At the r²SCANh level, AgAl6GaIn8O24 (space group P-6m2) shows a net magnetic moment μ of 0.00 μB/atom.
Experiment gives Ga2O3 (R-3c) a smallest direct gap of 5.3 eV (α (corundum)). At the evGW0 from r²SCAN level, α-Ga2O3 (space group R-3c) shows a minimum direct band gap (evGW0) of 5.77 eV.
At the NEVPT2 level, ordered Mg0.25Zn0.75Te (space group I-42m) shows a position of the ⁴A_2(⁴F) → ⁴T_1(⁴F) band of Co²⁺ of 0.7 eV and a d–d excitation energy to the ⁴T_1(P) state of Co(II) of 2.27 eV.
At the r2SCAN meta-GGA level, I2LaO2Sm (space group Pmma) shows a cell volume per atom of 26.8 Å3/atom.
According to r2SCAN meta-GGA, the (01-11) face of intermetallic MgPd2Zn2 (space group P-3m1) (remark: on (01−11), next to Pd and Zn) has an E_ads(dissociated H2, adjacent fragments, r2SCAN) of -0.22 eV.
According to r2SCAN meta-GGA, the (105) surface of W4Mo (space group I4/mmm) has a WF of 4.82 eV.
According to r²SCAN+rVV10, the (21-30) face of AcSi2 (actinium silicide) (space group P6/mmm) has a WF of 3.59 eV.
At the r2SCAN meta-GGA level, the (1 0 1) face of intermetallic ScNiCu2 (space group Pmmn) (spin-restricted) shows a WF of 3.25 eV.
At the r2SCAN meta-GGA level, the (10-5) surface of Y2CdGa3Ge (space group P21/m) shows a WF of 3.97 eV.
According to r²SCAN+rVV10, LiMg2InTe4 (lithium magnesium indium telluride) (space group I-42m) has a ρ_calc of 4.27 g cm⁻³, an E_compound − E_competing phases of 3 meV atom⁻¹ and an atomization energy per atom of 3.12 eV/atom.
According to r²SCAN+D4, Bi2HgO4 (bismuth mercury oxide) (space group P21/c) has a ρ_calc of 9.02 g cm⁻³ and an E_compound − E_competing phases of 64 meV atom⁻¹.
According to r²SCAN+rVV10 (on a learned potential's structures, which DFT didn't relax again where its forces were small, with any size correction from that potential's own relaxations), α-InCl (space group P213) (ion: Cl, by: vacancy, directions: 3) has a migration barrier Em for 3D Cl diffusion by the vacancy mechanism of 0.44 eV.
At the r2SCAN meta-GGA level, the (1 2 1) face of intermetallic Mg2Ag3Ga (space group Cmmm) shows a surface energy of 0.82 J/m2.
At the r²SCAN+rVV10 level, Ag2CdGeSe4 (space group I-4) shows a formation energy of -0.35 eV/atom.
According to r²SCAN+rVV10, Nb2C (niobium carbide) (space group P-3m1) has a bulk modulus B0 of 235 GPa.
According to r2SCAN meta-GGA, FeNi2Te (space group Amm2) (remark: the magnetic order is undecided) has a net magnetic moment μ of 0.82 μB/atom.
At the r2SCAN meta-GGA level, Y2Sc3RuSn2 (space group P4/mmm) shows a ρ_calc of 5.54 g cm⁻³, an E_compound − E_competing phases of -20 meV atom⁻¹, an atomization energy per atom of 4.90 eV/atom and a total density of states (TDOS) at EF of 0.47 per eV per atom.
At the r2SCAN meta-GGA level, Na3AgGeNb2TeO12 (space group C2) shows a ρ_calc of 4.68 g cm⁻³, an E_compound − E_competing phases of 82 meV atom⁻¹ and an atomization energy per atom of 4.93 eV/atom.
At the r2SCAN meta-GGA level, the (20-21) face of CGaNb2 MAX phase shows a surface energy of 2.16 J/m2.
At the r²SCAN+rVV10 level, BaGa2Te4 (barium gallium telluride) (space group I422) shows a bulk modulus B0 of 27 GPa.
According to r²SCAN+rVV10, AgMg3Pd(PO4)3 (space group C2/c) has a cell volume per atom of 10.9 Å3/atom.
At the r²SCAN+D4 level, F16Hf3MoO2Te3 (space group C2) shows a ρ_calc of 5.42 g cm⁻³ and an E_compound − E_competing phases of 91 meV atom⁻¹.
According to r²SCAN+rVV10, Cs2F2O11Sr3Ti4 (space group Fmm2) has a Wulff-averaged surface energy of 0.41 J/m2, a fractional area of the dominant set of symmetry-equivalent faces on the Wulff polyhedron of 73 % and a flatness of the equilibrium crystal habit of 4.76.
According to r2SCAN meta-GGA, ScGe3 (scandium germanide) (space group Cmcm) has a modulus of rigidity of 62 GPa and an elastic modulus of 150 GPa.
According to r²SCAN+rVV10, GaKTa3Te4W (space group Immm) has a formation energy of -0.46 eV/atom.
According to r²SCAN+rVV10, EuHfS24Sc22Te12 (space group Pmm2) (remark: the magnetic order is undecided) has a maximum local moment m_max of 6.62 Bohr magnetons, a magnetization of 0.05 T and a min(E_non-FM) − EFM of 0.0 meV per magnetic atom.
At the r2SCAN meta-GGA level, Eu3Ni7B2 (space group R-3m) shows a formation energy of -0.31 eV/atom.
According to r2SCAN meta-GGA, the (0001) face of ScNiB3 (scandium nickel boride) (space group P3m1) (remark: on the first side of (0001), O next to Ni, H to B and Ni) has a r2SCAN H2O(g) dissociative chemisorption barrier of 0.60 eV, a dissociation barrier of adsorbed H2O (r2SCAN) of 1.06 eV, a TS energy for H2O bond scission calculated with the r2SCAN meta-GGA of 0.6 eV and an E_ads(dissociated H2O, adjacent fragments, r2SCAN) of -0.11 eV.
At the HSE06 hybrid DFT level, AgBa12LaLu22O48 (space group Pm) shows a calculated E_gap with SO coupling of 1.63 eV.
Experiment gives Al2Cu (θ, I4/mcm) a formation enthalpy of -0.139 eV/atom. According to the RPA on formation and cohesion (on r²SCAN's orbitals), fluorite-type Al2Cu has a random-phase-approximation (RPA) formation energy of -0.18 eV/atom and a RPA atomization energy per atom of 3.41 eV/atom.
According to r²SCAN+rVV10, F2HLiMg10O10 (space group R-3m) has a formation energy of -2.97 eV/atom.
According to r2SCAN meta-GGA, the (2 1 0) face of Sc2AlSi2 (scandium aluminum silicide) (space group P4/mbm) has a WF of 4.36 eV.